Simulation summary

| Compound | Functional | Remark | Result |
|---|---|---|---|
| glassy Si0.91Al0.09O0.434N1.014 | r2SCAN+rVV10 | a learned potential made the glass | density 2.938 g/cm3; Young's modulus 202 GPa; average cation coordination number 4.05; mean bond length ⟨d⟩ 1.729 Å; formation energy relative to the pure elements -1.57 eV/atom |
| glassy 48.8Al2O3-45MgO-6.2Ta2O5 (mol%) | r2SCAN | a learned potential made the glass | energy of formation (E_form) -3.043 eV/atom |
| glassy Si52H48 (mass density 2.115 g cm⁻³) | r2SCAN+rVV10 | a learned potential made the glass | Young's modulus 79.1 GPa; ⟨CN⟩ 4.00; mean bond length ⟨d⟩ 2.305 Å; formation energy relative to the pure elements 0.222 eV/atom; pressure (p) 7.9 GPa |
| amorphous Ta43Ti29Hf23Zr5 oxide | r2SCAN with HSE06's shift | a learned potential made the glass | theoretical optical gap E_opt from Tauc extrapolation 4.34 eV; index of refraction at 633 nm 2.182 |
| glassy Sb55As12S17Se16 | r2SCAN+rVV10 | a learned potential made the glass | density 5.313 g/cm3; Young's modulus 26.7 GPa; ⟨CN⟩ 2.75; mean bond length ⟨d⟩ 2.689 Å; formation energy relative to the pure elements -0.0333 eV/atom |
| amorphous Ge10S50Te40 | r2SCAN with HSE06's shift | a learned potential made the glass | index of refraction at 1550 nm 3.598 |
| glassy Si0.71La0.29O0.742N0.742 | r2SCAN | a learned potential made the glass | static relative permittivity εr 12.4 |
| glassy Sb25Ge21Se54 | r2SCAN with HSE06's shift | a learned potential made the glass | index of refraction at 1550 nm 3.279 |
| glassy Ge25As5S40Te30 | r2SCAN with HSE06's shift | a learned potential made the glass | index of refraction at 1550 nm 2.842 |
| glassy Ge34Te44Se22 | r2SCAN+rVV10 | a learned potential made the glass | density 5.030 g/cm3; Young's modulus 21.1 GPa; ⟨CN⟩ 2.71; mean bond length ⟨d⟩ 2.568 Å; formation energy relative to the pure elements -0.0329 eV/atom |
| glassy Si34B44C22 (mass density 2.098 g cm⁻³) | r2SCAN+rVV10 | a learned potential made the glass | Young's modulus 155 GPa; mean bond length ⟨d⟩ 1.908 Å; formation energy relative to the pure elements 0.386 eV/atom; pressure (p) -7.5 GPa |
| glassy Ge15S85 | a learned potential | - | density 2.222 g/cm3; number density 35.09 atoms/nm³; ⟨r⟩ 2.302 |
| glassy Sb40Se38S22 | r2SCAN with HSE06's shift | a learned potential made the glass; this method failed a lab check: Tauc gap, between like materials | theoretical optical gap E_opt from Tauc extrapolation 1.55 eV |
| glassy Si54C46 (mass density 2.253 g cm⁻³) | r2SCAN+rVV10 | a learned potential made the glass | Young's modulus 160 GPa; mean bond length ⟨d⟩ 1.961 Å; formation energy relative to the pure elements 0.357 eV/atom; pressure (p) -7.9 GPa |
| glassy Si0.71Al0.29O0.412N0.962 | r2SCAN | a learned potential made the glass | static relative permittivity εr 8.01 |
| glassy B20C27N18H35 (mass density 2.820 g cm⁻³) | r2SCAN | a learned potential made the glass | static relative permittivity εr 7.75 |